We ran PBE+D4 on AsCa<sub>4</sub>Cd<sub>4</sub>Cl<sub>4</sub>P<sub>3</sub> (#187) and found that its energy of mixing from CdCaAsCl and CdCaPCl in the P-6m2 structure is -0.067 meV/atom.